{"formula": "L12 FePd3", "sg": "Pm-3m", "case": "-0.8% uniaxial strain along [110]", "xc": "PBEsol+SOC", "electronic DOS in a window of about ±0.2 eV centered on the Fermi energy [states/eV per atom]": 0.905, "largest local spin magnetic moment μ_spin [μB]": 3.243, "magnitude of the largest atomic orbital magnetic moment [μB]": 0.075, "experimental value": "unstrained FePd3 (ordered, Pm-3m): ordered moment = 3.1 μB (for Fe)"}
{"formula": "NbW4Mo5", "sg": "P4/mmm, #123", "xc": "r2SCAN", "remark": "doubtful", "electronic DOS in a window of about ±0.2 eV centered on the Fermi energy [states/eV per atom]": 0.579}
{"formula": "ScZrFeGe2", "sg": "C2/m, #12", "xc": "r2SCAN", "electronic DOS in a window of about ±0.2 eV centered on the Fermi energy [states/eV per atom]": 0.648}
{"formula": "Ti3V2N4", "sg": "C2/m, #12", "case": "under an applied pressure of 12 GPa", "xc": "r2SCAN", "electronic DOS in a window of about ±0.2 eV centered on the Fermi energy [states/eV per atom]": 0.253}
{"formula": "HgTlAsSe", "sg": "R3m, #160", "xc": "LDA", "electronic DOS in a window of about ±0.2 eV centered on the Fermi energy [states/eV per atom]": 0.056}
{"formula": "Ba2Ag2TiSe4S", "sg": "Cm, #8", "xc": "optB88-vdW", "electronic DOS in a window of about ±0.2 eV centered on the Fermi energy [states/eV per atom]": 0.124}
{"formula": "Sc4ZrFe5", "sg": "P4/mmm, #123", "xc": "LDA", "electronic DOS in a window of about ±0.2 eV centered on the Fermi energy [states/eV per atom]": 1.220, "spin polarisation in the vicinity of the Fermi level [%]": -50.41, "largest local spin magnetic moment μ_spin [μB]": 0.810}
{"formula": "YbCo2Ga2", "sg": "I4/mmm, #139", "case": "under biaxial strain of -1% in the (001) plane", "xc": "r2SCAN", "remark": "doubtful: the average over energy may be far from the value at the Fermi level itself, and can even change the other way", "electronic DOS in a window of about ±0.2 eV centered on the Fermi energy [states/eV per atom]": 1.900}
{"formula": "HfCrCN", "sg": "P3m1, #156", "xc": "r2SCAN", "remark": "not the ground state", "electronic DOS in a window of about ±0.2 eV centered on the Fermi energy [states/eV per atom]": 0.262, "spin polarisation in the vicinity of the Fermi level [%]": -7.38, "largest local spin magnetic moment μ_spin [μB]": 2.621}
{"formula": "LaNiPd3In", "sg": "R3m, #160", "xc": "r2SCAN", "electronic DOS in a window of about ±0.2 eV centered on the Fermi energy [states/eV per atom]": 0.433}
{"formula": "MoRu5", "sg": "Cmmm, #65", "case": "under an applied pressure of 1.5 GPa", "xc": "r2SCAN", "electronic DOS in a window of about ±0.2 eV centered on the Fermi energy [states/eV per atom]": 1.062}
{"formula": "inverse Heusler Fe2CoSi", "sg": "F-43m, #216", "case": "+3% biaxial strain parallel to (001), zero out-of-plane strain", "xc": "LDA", "electronic DOS in a window of about ±0.2 eV centered on the Fermi energy [states/eV per atom]": 0.486, "mean magnitude of the group velocity on the Fermi surface [10⁵ m/s]": 3.586, "spin polarisation in the vicinity of the Fermi level [%]": 23.28, "largest local spin magnetic moment μ_spin [μB]": 2.555, "magnetocrystalline anisotropy energy (MAE, easy axis positive) [meV atom⁻¹]": -0.009, "MAE density (easy axis if positive) [MJ/m³]": -0.138}
{"formula": "Ca2Pd2Zn", "sg": "Immm, #71", "case": "+5.4% shear deformation between [010] and [100]", "xc": "r2SCAN", "electronic DOS in a window of about ±0.2 eV centered on the Fermi energy [states/eV per atom]": 0.395, "energy relative to the unstrained structure [meV atom⁻¹]": 7.009, "shear stress [GPa]": 2.058}
{"formula": "CaTl2Bi2", "sg": "I4/mmm, #139", "xc": "LDA", "electronic DOS in a window of about ±0.2 eV centered on the Fermi energy [states/eV per atom]": 0.509}
{"formula": "Mn2Fe3Pt2Ni", "sg": "Pmm2, #25", "xc": "PBEsol", "remark": "not the ground state; doubtful", "electronic DOS in a window of about ±0.2 eV centered on the Fermi energy [states/eV per atom]": 1.286, "spin polarisation in the vicinity of the Fermi level [%]": -17.29}
{"formula": "BaBiN3", "sg": "Pm-3m", "case": "on the lattice of BaBiO3", "xc": "r2SCAN", "electronic DOS in a window of about ±0.2 eV centered on the Fermi energy [states/eV per atom]": 1.100, "Voigt–Reuss–Hill shear modulus [GPa]": 36.43, "E_VRH [GPa]": 97.46, "elastic stiffness constant C11 [GPa]": 221.2, "elastic stiffness constant C12 [GPa]": 39.60, "elastic stiffness constant C44 [GPa]": 17.60}